Calculated properties

Task: estimate the r²SCAN result for a (112) slab of Al5 Cu1 W2 (P4/mmm, tetragonal).
Answer: surface energy 1.99 J/m^2

Q: What does r²SCAN give for a (001) slab of Sb4 Sn3 Sr1 (Pnma, orthorhombic) (remark: on the Sn side of (001), with the saddle 0.67 eV below the gas)?
A: The r²SCAN barrier height Eb for dissociative chemisorption of gaseous H2O is 0.00 eV.

Q: What does r²SCAN give for a (10-11) slab of hcp Gd (P63/mmc, hexagonal)?
A: The r²SCAN adsorption energy of H2O is -0.88 eV, the r²SCAN adsorption energy of NH3 is -0.87 eV and the adsorption energy of H2O relative to that of NH3 at the r²SCAN level is -0.012 eV.

Q: What does r²SCAN give for a (331) slab of C1 Mg2 Sc6 (Fm-3m, cubic)?
A: The WF is 3.52 eV.

Q: What does r²SCAN give for the (131) surface of FePt5 (Cmmm)?
A: The WF is 5.44 eV.

Task: estimate the r²SCAN result for TaReSi (Pnma).
Answer: bulk modulus K 251 GPa

Task: estimate the HSE06+D3 result for C7 F8 N8 S8 Sn9 (Cm, monoclinic) (ISPIN = 1).
Answer: theoretical smallest direct gap 3.11 eV and calculated density 3.51 g/cm³

Q: What does r²SCAN give for Na1 Np1 O4 (Cmmm, orthorhombic)?
A: The calculated density is 6.30 g/cm³, the energy relative to competing phases is 68 meV/atom and the E_coh is 5.34 eV per atom.

Task: estimate the an estimate of Ce³⁺'s light (r2SCAN+U ΔSCF and a learned potential's force constants, scaled to measurement) result for Br6 Gd1 K1 Na2 (P21, monoclinic).
Answer: estimated photon energy of 5d → 4f emission from trivalent cerium 3.41 eV

Q: What does r²SCAN give for Al12Si (Im-3)?
A: The V/N is 16.6 A^3/atom.

Task: estimate the r2SCAN+rVV10 result for Ag1 Bi2 Y1 (P4/nmm, tetragonal).
Answer: bulk modulus K 66 GPa

Q: What does r2SCAN+rVV10 give for Ca2Sb2O7 (Fd-3m)?
A: The E_form is -2.40 eV per atom.